First-principles data

Task: estimate the DFT (r2SCAN) result for LaAgSe (P4/nmm).
Answer: volume 29 Å³/atom

Q: What does DFT-PBEsol give for a nanosheet of UNI?
A: The magnetic moment is 0.7 μB/atom.

Task: estimate the DFT (r2SCAN) result for RbCrSnSe4 (P1).
Answer: largest spin moment on one atom 3.126 μB

Q: What does DFT (r2SCAN) give for BaMn2NP (Cmcm) (remark: not the ground state; doubtful: it relaxed to a cell whose proportions differ from the given one's by over 8%)?
A: The magnetic moment is 1.9 μB/atom.

Task: estimate the DFT (LDA) result for La6GeTe3S2 (C2/m) (+2.4% uniaxial strain along [010]).
Answer: density of states within about 0.4 eV of the Fermi level 0.439 states/eV per atom

Q: What does r2SCAN50 give for In4AlAs3Sb2 (Imm2)?
A: The calculated smallest direct gap is 2.660 eV.

Q: What does DFT-PBEsol give for SnSiP2 (I-42d)?
A: The formation energy is 0.0 eV/atom.

Q: What does vdW-DF-cx give for SrAuSn2 (Cmcm) (+2% axial strain along [100] at fixed cross-section)?
A: The density of states within about 0.2 eV of the Fermi level is 0.357 states/eV per atom.

Task: estimate the PET-OMat-S+D3(BJ) (machine-learned potential) result for Cd3Hg3S2Te4 (Pm).
Answer: formation energy -0.3 eV/atom

Q: What does optPBE-vdW give for BaRhSO6 (P312)?
A: The spin polarisation near the Fermi level is -55.68 % and the largest spin moment on one atom is 0.495 μB.

Q: What does DFT-PBEsol give for Ti4CoCu8Al3 (P4/mmm) (-0.8% biaxial strain in the (001) plane)?
A: The lattice constant a is 2.851 Å, the lattice constant c is 25.70 Å, the density is 6.673 g/cm³, the mean distance to the nearest neighbour is 2.537 Å, the shortest distance from Ti to its first shell of neighbours is 2.624 Å and the longest distance from Ti to its first shell of neighbours is 3.276 Å.

Task: estimate the hybrid DFT (HSE06) result for Cr3Au (Cmmm) (remark: not the ground state; doubtful).
Answer: calculated band gap 0.0 eV